When a Ga atom (bonded to 4 O; to 5 O without the defect; 3.66 Å from the defect) at an O vacancy holding one H (charge +1; as H on metal; the missing O was bonded to 2 Ga and 1 Zn; nearest metals Ga at 1.8 Å, Zn at 2.0 Å, Ga at 2.8 Å, Zn at 3.2 Å and In at 3.3 Å) in amorphous form of InGaZnO4 is calculated with DFT (r2SCAN) (remark: such values missed their lab check; a learned potential made the glass), the quadrupole coupling C_Q of ⁷¹Ga is 22.5 MHz and the field-gradient asymmetry η is 0.34.